First-principles data

PBEsol ΔSCF on r2SCAN geometries gives a molybdenum dopant on a tungsten site in 2H-tungsten disulfide (2H polytype, at the measured lattice, charge 0, atom: W with 6 S at 2.40 Å, 3.2 Å from the defect) (remark: such values missed their lab check, which had only other elements) a ΔE_B(W 4f) relative to the perfect crystal of 0.01 eV.

HSE06 ΔSCF on r2SCAN geometries predicts that a chlorine dopant on a selenium site complexed with a hydrogen interstitial in 2H-tungsten diselenide (2H polytype, at the measured lattice, charge 0, atom: W with 1 H at 1.62 Å and 5 Se at 2.49 to 2.52 Å, 1.6 Å from the defect) (remark: such values missed their lab check, which had only other elements) has a ΔE_B(W 4f) relative to the perfect crystal of -0.57 eV.